DFT results

CaGaON in Pca2₁ was studied in HSE, where its magnetic moment equals 0.00 μB/atom.
Within r2SCAN+rVV10, Y₃Te₄ in C2/m is found to have a bulk modulus of 51 GPa.